DFT-HSE06 predicts that titania (TiO2) (space group P63/mmc) (remark: doubtful) has a direction-averaged hole mass m_h (harmonic mean) of 1.413 mₑ. When TiO2 (anatase, I41/amd) is measured, the hole mass is 0.8 m_e.